formula  system  theory  remark  result
wurtzite-type ZnO(0001) capacitor with Hf-terminated HfN(111) electrodes at zero bias  film with 8 cation planes, rocksalt HfN coherently strained to it, no domain walls  r2SCAN+rVV10  not checked against measurements; an interface reacted; a band edge is near the Fermi level in r2SCAN+rVV10, so carriers may spill into the film  zero-field OOP polarization of the mid-film geometry (layered-hexagonal ref.) 84.9 μC/cm²
shorted MIM capacitor with a wurtzite Al0.86B0.14N(0001) dielectric and Rh(111) electrodes  8-cation-layer monodomain film, zigzag-chain ordering of the minority cation, abrupt interfaces, face-centered cubic rhodium strained to match  r2SCAN+rVV10  not checked against measurements  zero-field OOP polarization of the mid-film geometry (layered-hexagonal ref.) 135.8 μC/cm²; D-field in the middle of the film 133.6 μC/cm²; out-of-plane strain at the film centre with respect to bulk constrained to the same in-plane lattice -0.2 %; average out-of-plane polar cation–anion displacement in the bulk 0.56 Å
W/o-Hf0.5Zr0.5O2/W stack in short circuit ((001)-oriented Pca2_1 film, (110)-oriented metal)  8 cation planes thick, ordered alloy, bcc W strained to fit the film, abrupt single-domain model, polarization counted from cubic fluorite, with Hf in place of all the outermost cations at its top interface, polarized away from the top interface  r2SCAN+rVV10  not checked against measurements  out-of-plane polarization change ΔPz from cubic fluorite to the film-center structure at zero field 59.1 μC/cm²; D-field in the middle of the film 60.6 μC/cm²; out-of-plane strain at the film centre with respect to bulk constrained to the same in-plane lattice -0.3 %; average out-of-plane polar cation–anion displacement in the bulk 0.29 Å
shorted capacitor of tetragonal (P4mm) BaTiO3 (001) between Ru(0001) electrodes  11 cation planes thick, ending in BaO, hcp Ru strained to fit the film, single domain  r2SCAN+rVV10  not checked against measurements; an interface reacted  thickness-direction zero-field polarization of the structure midway through the film 35.8 μC/cm²; D-field in the middle of the film 36.2 μC/cm²; out-of-plane strain at the film centre with respect to bulk constrained to the same in-plane lattice 0.3 %
shorted capacitor with O-ended IrO2(100) electrodes on both sides of monoclinic (P21/c) ZrO2 (001)  8 cation planes thick, clamped to the polar phase's lattice, twofold axis a along the polar phase's long axis, rutile IrO2 strained to fit the film, single domain  r2SCAN+rVV10  not checked against measurements; an electrode reconstructed  out-of-plane polarization change ΔPz from cubic fluorite to the film-center structure at zero field 0.0 μC/cm²; D-field in the middle of the film 0.0 μC/cm²; out-of-plane strain at the film centre with respect to bulk constrained to the same in-plane lattice 0.6 %
TiN/o-Hf0.5Zr0.5O2/TiN stack in short circuit ((001)-oriented Pca2_1 film, Ti-terminated (111) electrodes)  8 cation planes thick, ordered alloy, rock-salt TiN strained to fit the film, abrupt single-domain model, polarization counted from cubic fluorite, with Y in place of all the outermost cations and 1/2 O removed for each outermost cation at its top interface, polarized toward the top interface  r2SCAN+rVV10  not checked against measurements  out-of-plane polarization change ΔPz from cubic fluorite to the film-center structure at zero field 50.0 μC/cm²; D-field in the middle of the film 49.2 μC/cm²; out-of-plane strain at the film centre with respect to bulk constrained to the same in-plane lattice 0.2 %; average out-of-plane polar cation–anion displacement in the bulk 0.29 Å
a shorted capacitor of wurtzite Al0.67Sc0.33N (0001) between Ru(0001) electrodes  8 cation planes thick, ordered alloy with zigzag chains of the rarer cation, hcp Ru strained to fit the film, abrupt single-domain model, with 1/3 N added for each outermost cation at its top interface, polarized toward the top interface  r2SCAN+rVV10  not checked against measurements  zero-field OOP polarization of the mid-film geometry (layered-hexagonal ref.) 108.5 μC/cm²; D-field in the middle of the film 109.9 μC/cm²; out-of-plane strain at the film centre with respect to bulk constrained to the same in-plane lattice 0.4 %; average out-of-plane polar cation–anion displacement in the bulk 0.50 Å
short-circuited capacitor of tetragonal P4mm PbTiO3 (001) between a SrO-terminated SrRuO3(001) bottom electrode and an Au(001) top electrode  slab of 17 cation planes, TiO2-terminated, cubic perovskite SrRuO3 and fcc Au strained to fit the film, sharp single-domain model, P directed toward the bottom interface after spontaneous reversal of the starting upward P  r2SCAN+rVV10  not checked against measurements; the top electrode is strained by up to 5.7%; carriers spilled into the film in r2SCAN+rVV10, so barriers and fields reflect a pinned band edge, not the interface  thickness-direction zero-field polarization of the structure midway through the film 63.5 μC/cm²
short-circuited VN(001)/PbTiO3(001)/VN(001) heterostructure with PbTiO3 in the tetragonal P4mm phase  16 cation planes thick, ending in TiO2 below and PbO above, rock-salt VN strained to fit the film, abrupt single-domain model, polarized away from the top interface  r2SCAN+rVV10  not checked against measurements; the electrode is strained by up to 5.3%; carriers spilled into the film in r2SCAN+rVV10, so barriers and fields reflect a pinned band edge, not the interface  thickness-direction zero-field polarization of the structure midway through the film 89.6 μC/cm²